- beta-SiC, Mg_{Si}, 3C polytype, charge +1, spin 3/2, about Td symmetry, nucleus: C with 4 Si at 1.88 to 1.89 Å, 2.92 Å from the atom with the most spin, mean of 12 alike: r²SCAN on HSE06 geometries site spin magnetisation (Voronoi-cell integration) 0.054 electrons
- orthorhombic HfO₂ (space group Pca2₁), Sr_{Hf}–Ta_{Hf} center, charge 0, spin 1/2, about C1 symmetry, nucleus: Sr with 8 O at 2.31 to 3.05 Å, part of the defect, 2.32 Å from the atom with the most spin: HSE06 (remark: this charge is never the stable one; the electron may be partly the host's own) site spin magnetisation (Voronoi-cell integration) 0.022 electrons, s-projected spin magnetization within the atom's PAW sphere 0.007 electrons, p-projected spin magnetization within the atom's PAW sphere 0.013 electrons, d-orbital spin population in the atom's PAW sphere 0.013 electrons, f-orbital spin population in the atom's PAW sphere 0.003 electrons
- β-Si3N4 (space group P63/m), Ge on Si's site next to Ge on Si's site, charge -1, spin 1/2, about C1 symmetry, nucleus: Si with 4 N at 1.65 to 1.74 Å, 3.02 Å from the atom with the most spin: DD-PBE0 on HSE06 geometries (remark: this charge is never the stable one) site spin magnetisation (Voronoi-cell integration) 0.029 electrons
- A-type La₂O₃, Cr_{La}, charge 0, spin 3/2, about Cs symmetry, nucleus: La with 7 O at 2.37 to 2.77 Å, 3.89 Å from the atom with the most spin, mean of 2 alike: HSE06 site spin magnetisation (Voronoi-cell integration) 0.003 electrons, d-orbital spin population in the atom's PAW sphere 0.002 electrons, f-orbital spin population in the atom's PAW sphere 0.001 electrons
- HfZrO₄ (space group Pc), Ga_{Hf}–N_{O} center, polar orthorhombic phase, Hf and Zr in alternate (001) planes, charge -1, spin 1/2, on the O site with 2 Hf and 1 Zr at a mean 2.11 Å, about C1 symmetry, nucleus: O with 1 Hf at 2.00 Å, 1 Ga at 2.10 Å and 1 Zr at 2.11 Å, 2.7 Å from the atom with the most spin: r²SCAN on HSE06 geometries (remark: this charge is never the stable one) site spin magnetisation (Voronoi-cell integration) 0.022 electrons
- HfSiO4 (space group I41/amd), P on Si's site next to a vacancy of Hf, charge 0, spin 1/2, about C1 symmetry, nucleus: Hf with 8 O at 1.97 to 2.36 Å, 2.36 Å from the atom with the most spin: r²SCAN on HSE06 geometries (remark: this charge is never the stable one) site spin magnetisation (Voronoi-cell integration) -0.009 electrons
- c-Si, Au_{Si}–Liᵢ center, charge -1, spin 1/2, about C1 symmetry, nucleus: Si with 3 Si at 2.34 to 2.37 Å, 1 Au at 2.44 Å and 1 Li at 2.71 Å, with the most spin: DD-PBE0 on HSE06 geometries site spin magnetisation (Voronoi-cell integration) 0.226 electrons
- cubic InP (space group F4̄3m), N_{P}–O_{P} center, charge 0, spin 1/2, about Cs symmetry, nucleus: P with 4 In at 2.56 Å, 6.55 Å from the atom with the most spin, mean of 2 alike: PBEsol on HSE06 geometries site spin magnetisation (Voronoi-cell integration) 0.013 electrons